wurtzite GaN, Ca at the Ga position paired with a Be interstitial defect, net charge +1, C1 with pseudo-Cs symmetry; PBEsol at r²SCAN's lattice (remark: further local modes may be missing); shortest Be–N bond length at the defect 1.601 angstrom